Simulation summary

Cu₂In₃La (P6/mmm) by MACE-MPA-0 (machine-learned potential) → single-crystal elastic constant C44 36.64 GPa, ν_H 0.301, aggregate compressional wave velocity V_P 3.825 km/s, transverse sound velocity v_t of the polycrystalline aggregate 2.039 km/s, Debye temperature from elastic wave velocities 242.1 K